Calculated properties

ordered ScHf1.5Zr0.5Al3 (Imm2, no. 44)
functional: r2SCAN meta-GGA
average bond length from Hf to its 12 closest atoms: 2.984 Å

Ti12Hf3In (Imm2, no. 44)
functional: r2SCAN meta-GGA
average bond length from Hf to its 12 closest atoms: 2.984 Å

Hf3Ta3Ir10 (P2/m, no. 10)
functional: r2SCAN meta-GGA
average bond length from Hf to its 12 closest atoms: 2.856 Å
average bond length from Ta to its 12 closest atoms: 2.838 Å